Calculated properties

We ran r2SCAN on Zn on Hf's site near the interface of amorphous HfO2 on amorphous InGaZn4O7 (1.0 Å into the amorphous HfO2 from interface 2, at a site bonded to 7 O) (remark: one site in one model; includes a wider rearrangement of the stack; involves a charge at which the stack's own anions bond to each other; the same calculation in HSE06 missed its lab check) and found that its effective correlation energy U (charge 0) is 0.62 eV.
When substitutional N on the O site in amorphous Ga-Zn-O (Ga:Zn = 5:1) (site average) is calculated with HISS (remark: a learned potential made the glass; not checked against measurements, and a related check on crystals missed; a single hole may be bound too weakly), the effective correlation energy U is 0.34 eV.
We ran HISS on oxygen vacancy near the SiO2/Si(110) interface (d = 4.3 Å from interface 1 into a-SiO2, local coordination 2 × Si) (remark: one site in one model; the same calculation in HSE06 missed its lab check) and found that its effective correlation energy U (charge +1) is -2.10 eV.
We ran TASK on interstitial H near the interface of amorphous Al2O3 on SnO(001) (d = 0.0 Å from interface 1 into SnO, 1 O bond(s) for q = +1, 1 Sn bond(s) for q = -1) (remark: one site in one model; includes a wider rearrangement of the stack; the H stays a proton, with its electrons on the stack's own atoms; its depth differs with its charge; the same calculation in HSE06 missed its lab check) and found that its effective correlation energy U (charge 0) is -1.73 eV.